Simulation summary

Compound  Space group  Case  Theory  Remark  Result
moly disilicide  I4/mmm  brittle cleavage along a (001) sheet of Sb solutes occupying Si lattice sites, C11b structure, 2.44 Sb per nm² or 1 per 4 primitive cells of the plane, charge-neutral cell, cleaved between atomic planes 1.33 Å apart, Si-terminated on both sides  r2SCAN  -  cleavage stress σ at an opening of 0.25 Å (unrelaxed) 24.0 GPa; cleavage stress σ at an opening of 0.45 Å (unrelaxed) 30.5 GPa; cleavage stress σ at an opening of 0.57 Å (unrelaxed) 31.3 GPa; cleavage stress σ at an opening of 0.65 Å (unrelaxed) 31.0 GPa; cleavage stress σ at an opening of 0.9 Å (unrelaxed) 27.0 GPa; cleavage stress σ at an opening of 1.4 Å (unrelaxed) 13.8 GPa
H loss from adsorbed (CH3)2NNH2 to give CH3N(CH2)NH2* and H* on Rh(111) after preadsorption of 1.9 C5H5 per nm²  -  A = 1.57 nm²  harmonic transition-state theory on RPBE//rev-vdW-DF2  may be too fast, as any rise to the separated fragments isn't counted; the reactant is unbound in this method, so this means little  log10 of the forward rate coefficient in s⁻¹ at 200 °C 4.3; log10 of the forward rate coefficient in s⁻¹ at 300 °C 5.7; log10 of the forward rate coefficient in s⁻¹ at 400 °C 6.8
Ti diffusion along the [1-210] symmetric tilt boundary with a (10-12) boundary plane in hcp Ru  -  -  r2SCAN  this method missed its lab check  E(substitutional Ti) − E(most stable Ti state there) 0.00 eV; energy of the Ti–vacancy pair on the Ru lattice sites above the Ti ground-state configuration there 1.42 eV; energy penalty for Ti as an interstitial or interstitialcy relative to its most stable state there 3.72 eV
a-GaZnO (Ga:Zn = 1:5)  -  Zn atom (bonded to 4 O; 3.06 Å from the defect) at interstitial H (charge +1; as a hydroxyl; nearest metals Zn at 2.6 Å, Zn at 2.6 Å, Zn at 2.7 Å, Zn at 3.1 Å and Ga at 3.4 Å)  LAK on r2SCAN geometries  such values missed their lab check; a learned potential made the glass; includes a lasting rearrangement of the glass  C_Q (e²qQ/h) of ⁶⁷Zn 24.0 MHz
clean Si(001)-2×1  -  reaction SnH4(g) → SnH3* + H* (dissociative adsorption) at neighbouring atoms of two dimers in one row (bare Ge and bare Ge), 2.36 nm² cell  RPBE//r2SCAN+rVV10  not checked against measurements  ΔE_ads before reaction (negative if bound) -0.05 eV
a-GaZnO (Ga:Zn = 1:1)  -  O atom (bonded to 3 Ga at 1.87 to 1.95 Å), pristine structure from quench run 5  HSE06 on r2SCAN geometries  such values missed their lab check; a learned potential made the glass  C_Q (e²qQ/h) of ¹⁷O 5.87 MHz
Al2O3 on GaN(0001)  -  Ga atom (bonded to 3 N at 1.88 to 1.89 Å; 2.4 Å from the defect's centre; 1.2 Å into the GaN from the interface at the Ga face (0001) of GaN) at an O vacancy (charge +2; 1.1 Å into the amorphous Al2O3 from the interface at the Ga face (0001) of GaN) in a stack  PBEsol ΔSCF on HSE06 geometries  atoms' shifts narrowly missed their lab check; one small model of the interface; the glass has partly ordered; includes a wider rearrangement of the stack  Ga 2p binding energy shift referenced to the average in the interior of defect-free GaN 1.39 eV; ΔE_init(Ga 2p) relative to the mean binding energy inside defect-free GaN 1.39 eV; Ga 2p CLS, final-state term (zero at the mean line inside defect-free GaN) 0.00 eV
InGaZnO4 (amorphous)  -  reaction Ga-O + HBr → Ga-Br + H-O of one molecule with one Ga-O bond, product state of a bond of 1.84 Å taken as typical, attacked Ga having 4 O neighbours, leaving O having 2 Ga and 1 Zn neighbours at 115° and 122° from the bond  r2SCAN+rVV10  a learned potential made the glass; other bonds change too; the molecule splits at another bond first; the attacked bond doesn't fully break  Bader charge on the attacked Ga atom 1.91 e; q_Bader(leaving O) -1.29 e; net atomic charge of the molecule's Br from Bader analysis -0.57 e; net atomic charge of the transferred H from Bader analysis 0.63 e
monoclinic hafnium(IV) oxide  -  Al-Li pair (Al_{Hf}–Li_{i}), charge 0, atom: Li with 5 O at 1.89 to 2.07 Å, 1 Al at 2.37 Å and 1 Hf at 2.72 Å, part of the defect  HSE06 ΔSCF on r2SCAN geometries  such values missed their lab check, which had only other elements  ΔEB(Li 1s) relative to Li_Hf (q = -3) 0.47 eV
β-Ga2O3  C2/m  Ti on Ga's site next to interstitial H, charge +1, spin 1/2, on the Ga site with 6 O at a mean 2.00 Å, about C1 symmetry, nucleus: Ga with 6 O at 1.93 to 2.09 Å, 3.04 Å from the atom with the most spin  PBEsol on HSE06 geometries  the isotropic part lacks core polarization  ⁶⁹Ga isotropic hyperfine coupling 303 MHz; axial hyperfine coupling constant b of ⁶⁹Ga (with A∥ = a + 2b) 1.43 MHz
oxygen-vacancy–sulfur complex near the interface of a-Al2O3-capped β-Ga2O3(-201)  -  1.1 Å from interface 1 on the amorphous Al2O3 side  HISS  one site in one model; a metastable level in HSE06; the passivant doesn't stay bonded at the defect; includes a wider rearrangement of the stack; the same calculation in HSE06 missed its lab check  (+5/+4) defect level above EV of β-Ga2O3 1.51 eV; (+4/+3) defect level above EV of β-Ga2O3 3.52 eV
Cu diffusion along the coincidence interface of Ru(0001) with Ti(0001)  -  matched at 16:13 surface cells, rotated by 13.9°, Ti strained by 2.2% and 2.2%  r2SCAN  this method missed its lab check; an idealized interface; metastable, as the host can rebuild around the defect  energy penalty for Cu as an interstitial or interstitialcy relative to its most stable state there 0.28 eV
titanium trialuminide  I4/mmm  one P atom captured by the Ti monovacancy, 3 Ti and 9 Al around P, with one Al hop giving V_Al + Al_Ti  r2SCAN  not checked against measurements  binding energy of interstitial phosphorus to the vacancy excluding ZPE (positive for attraction) 2.21 eV; binding energy Eb between the vacancy and the P interstitial (zero-point vibrations included, positive if binding is favourable) 2.22 eV
one Cl atom replacing one O atom in amorphous In-Zn oxide (In:Zn atomic ratio 1:2)  -  -  HSE06  a learned potential made the glass; not checked against measurements; a lower hop is often missed; one hop doesn't show how mobile it is  σ over sites of the minimum single-hop migration barrier, Cl at q = +1 0.74 eV
amorphous In-Ga-Zn-O (In:Ga:Zn = 3:1:2)  -  In atom (bonded to 6 O; 3.62 Å from the defect) at interstitial H (charge -1; as a hydroxyl; nearest metals Zn at 2.4 Å, Zn at 2.5 Å, Ga at 2.9 Å, Ga at 3.2 Å and In at 3.3 Å)  LAK on r2SCAN geometries  such values missed their lab check, which had only other elements; a learned potential made the glass; it may ionize in a larger cell; metals trap two of the electrons, and in HSE06 such forms are almost never as stable as charge +1; includes a lasting rearrangement of the glass; the sign means little, as η is near 1  C_Q (e²qQ/h) of ¹¹⁵In 54 MHz
Fe_In-H complex near the a-HfO2/a-In2O3 interface  -  3.0 Å from interface 1 on the amorphous In2O3 side  r2SCAN  one site in one model; not checked against measurements  hydrogen binding energy with respect to interstitial H 4.9 Å into amorphous In2O3 (positive = bound), Fermi level at the conduction-band minimum of amorphous In2O3 0.21 eV
α-Al2O3(1-102) covered by 4.1 terminal OH and 4.1 bridging OH groups per nm²  -  etch step *Al + *OH + HCl(g) → *Al-Cl + H2O(g) (HCl turning OH into H2O), in-plane cell area of 1.22 nm²  r2SCAN+rVV10  not checked against measurements  reaction energy from separated reactants to separated products -0.01 eV; energy of reaction for the most favourable site examined, with reactants and products at infinite separation -0.34 eV; energy of the adsorbed products relative to the separated reactants -1.69 eV
Ta at the Σ5 (001) twist grain boundary in fcc Cu  -  1.56 solute atoms per nm²  PBEsol  the same calculation in r2SCAN missed its lab check  segregation energy at the most stable site, relative to the most stable site in bulk Cu (negative = bound) -0.49 eV
tantalum(III) nitride  P-62m  Ga diffusion by exchange with a vacancy, substituting for Ta, as a complex with a vacant Ta site  PBEsol on r2SCAN geometries  not checked against measurements; may not be converged with the cell's size  binding energy of the solute–vacancy pair (positive values mean binding) -0.31 eV
single Ti adatom at a close-packed step on vicinal W(110)  -  -  PBEsol  the same calculation in r2SCAN+rVV10 missed its lab check on barriers  upper-terrace diffusion barrier (hopping) 0.496 eV; energy barrier for hops parallel to the step, at its lower edge 0.587 eV; downhill hopping barrier across the step, from the upper edge 1.577 eV; ΔEES for the hopping mechanism, ETS(descent) − ETS(terrace) 1.462 eV; Eex for descent of the step (from the upper edge) 1.538 eV; Ehrlich–Schwöbel barrier via atomic exchange (saddle-point energy at the step minus that on the terrace) 1.424 eV
B-O bond breaking by aqueous HF etchant in a B(OH)2-OSi(OH)3 cluster model of BSG (borosilicate glass)  -  extra explicit waters: 2, etchant: 1 M, mechanism: associative  PBE0-D3(BJ)/SMD//B3LYP-D4  this method missed its lab check  free energy of the pre-reaction complex with respect to the isolated reactants at 25 °C 14.6 kJ mol⁻¹; free energy of TS1 (B–F formation with H transfer) relative to the isolated reactants at 25 °C 57.6 kJ mol⁻¹; G(first intermediate, adduct) − G(separated reactants) at 25 °C 24.5 kJ mol⁻¹; relative free energy at 25 °C of the adduct formed as the second intermediate, with the sum of the isolated reactants set to zero 34.8 kJ mol⁻¹; Gibbs free energy change from the isolated reactants to transition state 3 (boron–oxygen bond scission) at 25 °C 46.6 kJ mol⁻¹; ΔG of the product complex vs. separated reactants (25 °C) 9.9 kJ mol⁻¹
Mo(110)-(2×1)-O surface, 0.5 ML O in threefold hollows  -  band of the antisymmetric C-H stretch of CH3 bonded to N (3 modes per cell) at the reacting site after the step SiMe3(NMe2) → SiMe3* + NMe2*, simulation cell of 1.1 nm²  r2SCAN+rVV10  the product may have lower forms  average bond length for the stretching mode 1.096 Å; Cartesian interatomic force constant along the bond 28.9 eV/Å²
dissociation equilibrium [Zr(H3SiO4)(OH)(H2O)6]²⁺ ⇄ H⁺ + [Zr(H3SiO4)(OH)2(H2O)3]⁺ + 2 H2O in aqueous medium  -  ligand, in any protonation state: silicate  PBE0-D3(BJ)/SMD//B3LYP-D4 with no outer waters and a literature proton hydration energy  the same calculation in ωB97M-V/SMD missed its lab check; the method's mean absolute error on like measurements is 4.1 log units  pK_a at 25 °C -5.9
the aqueous cleavage of the Si-O bond of SiF3-OH by water (helped by H3PO4)  -  3 further explicit waters, etchant at 1 mol/L, associative path  LC-ωPBE-D3(BJ)/SMD//B3LYP-D4  this method missed its lab check; in ωB97M-V/SMD it lies below a neighboring minimum, so is no barrier from that side; a structure keeps a stray imaginary mode  Gibbs free energy of TS3 (H transfer) relative to the separated reactants at 25 °C 9.1 kJ mol⁻¹
a-ZrF4  -  reaction Zr(C2H5)* + 3 F* → Zr vacancy + ZrF3(C2H5)(g) at a top Zr atom (originally bonded to 6 F), cell area 1.39 nm²  ωB97M-V//r2SCAN+rVV10  not checked against measurements; one site of one small amorphous model  desorption energy (E_des) of the etch product 3.05 eV
a-InZnO (In:Zn = 2:1)  -  O atom (neighbours Zn at 1.99 Å (which has 4 O), In at 2.09 Å (5 O), In at 2.14 Å (5 O), In at 2.21 Å (6 O)), pristine structure from quench run 6  HSE06 ΔSCF on r2SCAN geometries  not checked against measurements; a learned potential made the glass  O 1s core-level binding energy shift relative to the O average in the defect-free film 0.09 eV
reaction intermediate for Si–O bond cleavage by OH⁻ in the SiO2 cluster model SiF3-OSi(OH)3 in aqueous solution  -  no further explicit waters, etchant at 1 mol/L, associative path; at this point: adduct  ωB97M-V/SMD//B3LYP-D4  -  Wiberg bond index of the Si–O bond to the leaving group 0.66; IAO charge on the central Si atom 2.00 e; q_IAO(leaving O) -1.03 e
V_S–N complex near the a-HfO2/1L-MoS2 interface  -  at a depth of 1.5 Å in single-layer MoS2 from interface 1  r2SCAN+rVV10  one site in one model; a nearby site is lower; a lower state of another sort isn't counted; a broken-symmetry spin state; not checked against measurements  nitrogen binding energy (positive when bound, relative to the free atom) for a charge-conserving reaction at q = -1 6.53 eV; E_bind (free N atom reference, >0 = bound), EF = E_CBM of single-layer MoS2 6.53 eV
transition state of the gas-phase abstraction Ni(Me-amd)2 + H → Ni(CH3NC(CH3)NCH2)(Me-amd) + H2  -  doublet path; Me-amd: N,N'-dimethylacetamidinate  ωB97X-D3(BJ)  spin-contaminated  bond-breaking C···H distance 1.64 Å; C-H Mayer bond order (breaking bond) 0.29; forming H-H bond distance 0.94 Å; Mayer BO (H-H, forming) 0.53
tungsten(IV) sulfide  -  W primary knock-on atom (PKA), 2H stacking, CN = 6 (S), 150-atom cell, 0 K, cell parameters from r2SCAN+rVV10, launched about 3° from a bond line but away from the bonded atom, 42° off the nearest bond, 47° to c, miss distance 1.3 Å from the S atom 3.8 Å in front  r2SCAN molecular dynamics  not checked against measurements; from the kinematics of one head-on collision with a free atom  minimum incident Xe ion energy to transfer the threshold displacement energy (any surviving defect) 20.3 eV; E_min of electrons to transfer Ed (any surviving defect) 885 keV
Ta3B4  Immm  -  LAK  not checked against measurements  Fermi surface area (both spin channels included) 28.4 Å⁻²; average Fermi velocity 8.20 ×10⁵ m/s; density of states at the Fermi level 0.238 states/(eV atom)
amorphous In-Ga-Zn oxide (In:Ga:Zn = 1:4:1)  -  O atom (bonded to 2 Ga and 1 Zn; 3.79 Å from the defect) at an O vacancy (charge +2; the missing O was bonded to 1 In, 1 Ga and 1 Zn; nearest metals Ga at 2.4 Å, Zn at 2.6 Å, In at 2.6 Å, Ga at 2.8 Å and Ga at 2.9 Å)  HSE06 on r2SCAN geometries  such values missed their lab check; a learned potential made the glass  C_Q (e²qQ/h) of ¹⁷O 6.29 MHz